According to PBEsol + Landauer transport, O at the asymmetric 61.9° grain boundary (1 -5 5)/(-7 -1 1) (Σ17) in bcc Mo (lowest-energy configuration from the search, coverage 5.64 nm⁻²) (remark: the same calculation in r2SCAN missed its lab check on pure metals' clean boundaries; a lower structure may exist) has a solute-induced increase in specific grain boundary resistance of 0.408 fΩ m², an AR of 1.31 fΩ m², a mean electron reflection probability for incidence from the (1 5̄ 5) grain of 60.9 %, a mean electron reflection probability for incidence from the (7̄ 1̄ 1) grain of 62.9 % and an area-normalized Landauer conductance of 0.4737 ×10¹⁵ S/m².